DFT results

bilayer of PtSSe (S-Pt-Se from the bottom) on PtSSe (Se-Pt-S from the bottom) in AcB BaC stacking, sites lettered from the bottom, anions in capitals; rev-vdW-DF2 (remark: not checked against measurements; sensitive to the choice of valence shells); energy relative to the AcB CbA stacking 84.82 meV per unit cell; interlayer separation measured between the facing planes of atoms 3.573 Å
monoclinic ZrO2 (space group P21/c), F on O's site next to interstitial F, charge -1, spin 1/2, on the O site with 3 Zr at a mean 2.09 Å, about C1 symmetry, nucleus: Zr with 7 O at 2.07 to 2.32 Å, 3.37 Å from the atom with the most spin; r²SCAN on HSE06 geometries (remark: hardly checked against measurements for such a metal; much of the isotropic part may be the PAW potential's error; the isotropic part is numerically unsure by about 3 MHz; the orbital term is left out, and may be large; the isotropic part lacks core polarization; in a test radical the isotropic part was over 25% off the all-electron value); isotropic component of the ⁹¹Zr hyperfine tensor 17.4 MHz
elementary step H₂* → 2H* on Ru(0001) in the presence of 2.9 PF₃* per nm², 1.02 nm² cell; rev-vdW-DF2 (remark: not checked against measurements); Δ_rE for separately adsorbed species -0.64 eV
Zr(C₂H₅)Br₃* → ZrBr₃* + C₂H₅* step on Al-terminated D0₂₃ ZrAl₃(110); harmonic transition-state theory on optB88-vdW//rev-vdW-DF2 (remark: the same calculation in rev-vdW-DF2 missed its lab check on barriers); 200 °C forward rate constant, log10(k/s⁻¹) 8.1; 300 °C forward rate constant, log10(k/s⁻¹) 9.1; 400 °C forward rate constant, log10(k/s⁻¹) 9.8; log10 k_b (s⁻¹ per site, unit coverages) at 300 °C 10.7